{"formula": "Bi2TiWO8", "sg": "C2", "xc": "PBE", "hole eff. mass (directional harmonic avg.) [m_0]": 0.731}
{"formula": "TiO₂ (titanium dioxide)", "sg": "P4₂/nmc, #137", "case": "in the unit cell of HfO₂", "xc": "LDA", "hole eff. mass (directional harmonic avg.) [m_0]": 1.304, "measured": "unstrained TiO2 (anatase, I41/amd): hole mass = 0.8 m_e (298 K)"}
{"formula": "LiSbF₂Br₂", "sg": "Pmn2₁, #31", "xc": "LDA", "hole eff. mass (directional harmonic avg.) [m_0]": 1.383}
{"formula": "PbSnGe₂Se₄", "sg": "Pm, #6", "xc": "rVV10", "hole eff. mass (directional harmonic avg.) [m_0]": 0.355}
{"formula": "AsAlO3", "sg": "R3m", "case": "at 3 GPa", "xc": "r2SCAN", "hole eff. mass (directional harmonic avg.) [m_0]": 1.422}
{"formula": "TiZrBa₂O₆", "sg": "I4mm, #107", "case": "in the unit cell of Pb₂ZrTiO₆", "xc": "PBE", "remark": "doubtful", "hole eff. mass (directional harmonic avg.) [m_0]": 1.268}
{"formula": "Ta₃SbN₄O₄", "sg": "Cm, #8", "xc": "PBEsol", "remark": "doubtful", "hole eff. mass (directional harmonic avg.) [m_0]": 1.161}
{"formula": "YBe₂N₂Cl", "sg": "P6̄m2, #187", "case": "biaxial ε∥ = +1.6%, (0001) plane", "xc": "GLLB-SC", "remark": "doubtful", "hole eff. mass (directional harmonic avg.) [m_0]": 1.482}
{"formula": "HfPtPbO₄", "sg": "I4mm, #107", "xc": "PBE", "hole eff. mass (directional harmonic avg.) [m_0]": 0.522}
{"formula": "MoW₃Se₆Te₂", "sg": "Pmm2, #25", "xc": "PBE+D3(BJ)", "hole eff. mass (directional harmonic avg.) [m_0]": 0.994}
{"formula": "Na₂Si₂O₅ (sodium disilicate)", "sg": "P4/mmm, #123", "xc": "PBE", "remark": "doubtful", "hole eff. mass (directional harmonic avg.) [m_0]": 1.179}
{"formula": "TaAlSn₂O₆", "sg": "P4/mmm, #123", "xc": "mBJ", "hole eff. mass (directional harmonic avg.) [m_0]": 0.448}
{"formula": "ZnSiO₃ (zinc metasilicate)", "sg": "R32, #155", "case": "uniaxial [112̄0] strain of +1.5%", "xc": "PBEsol", "hole eff. mass (directional harmonic avg.) [m_0]": 1.253, "ΔE vs. the undeformed cell [meV atom⁻¹]": 1.175, "uniaxial stress (tension positive) [GPa]": 3.018}
{"formula": "SnZn₂GeN₄", "sg": "Pc, #7", "xc": "GLLB-SC", "hole eff. mass (directional harmonic avg.) [m_0]": 0.351}
{"formula": "ordered GeS₀.₅Te₀.₅", "sg": "Cm, #8", "case": "biaxially strained by +2% in the (001) plane, cell otherwise fixed", "xc": "GLLB-SC", "hole eff. mass (directional harmonic avg.) [m_0]": 0.359}
{"formula": "Ga₅InP₆", "sg": "R3, #146", "xc": "PBEsol+D3", "hole eff. mass (directional harmonic avg.) [m_0]": 0.242}
{"formula": "HfGeSiO6", "sg": "P2", "xc": "LDA", "remark": "doubtful", "hole eff. mass (directional harmonic avg.) [m_0]": 2.598}
{"formula": "Ca2TiSiO6", "sg": "P4/mmm", "xc": "PBEsol", "remark": "doubtful", "hole eff. mass (directional harmonic avg.) [m_0]": 1.058}
{"formula": "ordered InSe₀.₅S₀.₅", "sg": "P6̄m2, #187", "xc": "PBE+D3(BJ)", "remark": "doubtful: the differences between the cells may be largely numerical noise or rounding", "hole eff. mass (directional harmonic avg.) [m_0]": 0.177}
{"formula": "PbFI", "sg": "P4/nmm, #129", "xc": "PBEsol", "remark": "doubtful", "hole eff. mass (directional harmonic avg.) [m_0]": 0.850}
{"formula": "Al₂GaYN₄", "sg": "P3m1, #156", "xc": "WC", "hole eff. mass (directional harmonic avg.) [m_0]": 0.849}
{"formula": "ordered Ge₀.₅Si₀.₅S₂", "sg": "I4̄, #82", "xc": "LDA", "remark": "doubtful", "hole eff. mass (directional harmonic avg.) [m_0]": 1.010}
{"formula": "willemite-II Si3N4", "sg": "I-43d", "case": "+1.2% biaxial strain in the (111) plane", "xc": "GFN1-xTB (tight binding)", "remark": "doubtful", "hole eff. mass (directional harmonic avg.) [m_0]": 2.387}
{"formula": "AgP₂BiSe₆", "case": "free-standing 2D crystal, -3% in-plane biaxial strain", "xc": "revPBE+D3(BJ)", "hole eff. mass (directional harmonic avg.) [m_0]": 1.237}
{"formula": "Sc₄ZnMgO₈", "sg": "F4̄3m, #216", "xc": "WC", "hole eff. mass (directional harmonic avg.) [m_0]": 1.072}
{"formula": "AgBr", "sg": "F-43m", "case": "+1.5% biaxial strain in the (001) plane", "xc": "PBE", "hole eff. mass (directional harmonic avg.) [m_0]": 0.605, "ΔE vs. the undeformed cell [meV atom⁻¹]": 0.518, "average in-plane normal stress (+ tensile, − compressive) [GPa]": 0.179, "measured": "unstrained AgBr (Fm-3m): hole mass = 1.71 m_e (single crystal, polaron mass; one of two values from band anisotropy, cyclotron resonance)"}
{"formula": "ZrSiC₂", "sg": "P6₃mc, #186", "xc": "r2SCAN+D3(BJ)", "hole eff. mass (directional harmonic avg.) [m_0]": 0.697}
{"formula": "TiBaS₂H₂", "sg": "Pmm2, #25", "case": "in the unit cell of BaTiSe₂H₂", "xc": "PBE", "hole eff. mass (directional harmonic avg.) [m_0]": 0.489}
{"formula": "NaLiMg2F6", "sg": "Amm2", "case": "at 5 GPa", "xc": "MS2", "hole eff. mass (directional harmonic avg.) [m_0]": 2.211}
{"formula": "tetragonal bismuth oxybromide", "sg": "P4/nmm, #129", "case": "+1.5% strain along the [100] axis, no transverse cell relaxation", "xc": "LDA", "remark": "doubtful", "hole eff. mass (directional harmonic avg.) [m_0]": 1.125}
{"formula": "NbTaP₂O₁₀", "sg": "Pm, #6", "xc": "PBEsol", "hole eff. mass (directional harmonic avg.) [m_0]": 2.304}
{"formula": "W₃S₄Se₂", "case": "free-standing 2D crystal", "xc": "PBE", "hole eff. mass (directional harmonic avg.) [m_0]": 0.443}